HSE06 gives a complex of substitutional arsenic and a carbon interstitial in diamond (carbon) (charge-state-specific ground-state geometry) a (0/-1) charge transition level above the VBM at -1.5% hydrostatic volume change of 4.261 eV, a (0/-1) charge transition level above the VBM at +1.5% hydrostatic volume change of 4.237 eV, a (0/-1) transition level above the valence band maximum under -2% biaxial (001) in-plane strain, for the lowest-energy orientation of 4.008 eV, a (0/-1) transition level above the valence band maximum under +2% biaxial (001) in-plane strain, for the lowest-energy orientation of 3.909 eV, an ε(0/-1) − E$_{VBM}$ for the lowest-energy orientation under [110] uniaxial stress at -1% strain of 4.186 eV and an ε(0/-1) − E$_{VBM}$ for the lowest-energy orientation under [110] uniaxial stress at +1% strain of 4.157 eV.

r2SCAN gives interstitially incorporated K in amorphous Ti$_{42}$Si$_{8}$N$_{50}$ (relaxed from the largest voids, site-averaged) (remark: a learned potential made the glass) a Bader charge of K at rest of 0.68 e, a Bader volume of K at rest of 14.2 Å3, an on-site magnetic moment of potassium in its relaxed configuration of 0 Bohr magnetons and a nearest-neighbor distance of K in the relaxed structure of 2.53 Å.

RPBE//rev-vdW-DF2 gives the reaction HfCp2Cl2* + H* → HfCpCl2* + CpH* on Si-terminated HfSi(210) (axes b < c < a) (remark: the path may rise further; a lower path, on which other bonds change too, may exist; only an estimate, as no saddle converged) an activation energy relative to the separately adsorbed reactants of 1.40 eV.

r²SCAN+rVV10//rev-vdW-DF2 predicts that adsorbed Al(C$_{2}$H$_{5}$)$_{3}$ on RhAl(110) (mixed Al/Rh termination, CH$_{2}$CHCH$_{2}$ precoverage 3.0 nm⁻²) (supercell area of 1.01 nm²) (remark: the same calculation in rev-vdW-DF2 missed its lab check on clean surfaces; it may split as it lands) has an energy of adsorption (negative = exothermic) of -1.20 eV and a change in E$_{ads}$ with respect to the pristine surface (positive = less strongly bound) of 0.78 eV.

RPBE//r²SCAN+rVV10 gives the etch step (*NH)2(*O)Si(OH) + HF(g) → (*NH)2SiF(OH) + *OH (HF breaking the Si-O back bond) on amorphous Si$_{2}$N$_{2}$O with 1.7 × 10¹⁴ NH$_{2}$/cm², 3.4 × 10¹⁴ OH/cm² and 3.4 × 10¹⁴ NH/cm² (reacting Si: initial d(Si-O) = 1.62, 1.66 Å, d(Si-N) = 1.70, 1.73 Å, 1.66 Å bond broken, 1.18 nm² supercell) (remark: not checked against measurements; its edge-sharing tetrahedra may be unusually reactive; one patch of a glass that a learned potential made; one site of one small amorphous model; the product has a lower form; the surface is metastable, as it has a lower form) a reaction energy from separated reactants to product of -0.28 eV.

r2SCAN gives a near-interfacial O_i defect in the SiO$_{2}$-on-4H-SiC(11$\bar{2}$0) structure (7.4 Å into the 4H-SiC from interface 2, bonded to 1 C + 2 Si at charge +2, bonded to 4 Si at charge -2, Fermi level at the VBM of 4H-SiC, against O2 molecules) (remark: one site in one model; not checked against measurements) a defect formation energy in charge state +1 of 0.99 eV, a defect formation energy in charge state 0 of 0.96 eV and a defect formation energy in charge state -1 of 3.98 eV.

rev-vdW-DF2 with HSE06 band edges gives interstitial Si in Al4Sb3As [P-43m] (an ordered alloy, with the pure elements as reservoirs) (remark: a lower state may be missing; not checked against measurements) a formation energy (E$_{F}$ = E$_{g}$/2) of 2.20 eV and a most stable charge state with the Fermi level at midgap of 2 e.

ωB97M-V//ωB97X-D3(BJ) predicts that the gas-phase dissociative ionization e⁻ + SiH3(NMe2) → SiH3 + NMe2⁺ (rearranged) + 2 e⁻ (remark: not checked against measurements) has a 0 K thermochemical threshold energy of 9.59 eV.